{"compound": "rhombohedral SrMg2Sb2O8", "space_group": "R-3", "system": "+1.5% (0001) biaxial strain", "method": "PBEsol", "mean atomic volume [Å³ per atom]": 13.4}
{"compound": "monoclinic RbIn2GaI4", "space_group": "P2/m", "method": "LDA", "formation enthalpy [eV per atom]": -0.87}